{"formula": "dried amorphous SiO2, with strained, exposed Si and 1.4 free OH per nm²", "case": "C atom (bonded to 2 H and 2 C; the higher in binding energy of 2 such) of intact adsorbed BuSH, coverage 0.69 per nm²", "xc": "HSE06 ΔSCF on r²SCAN+rVV10 geometries", "remark": "its lab check passed, but had no case like this; one small patch, and a learned potential made the glass; the surface is metastable, as it has a lower form", "C 1s XPS binding energy referred to the vacuum level of the surface before adsorption and calibrated to a single measured peak [eV]": 291.25}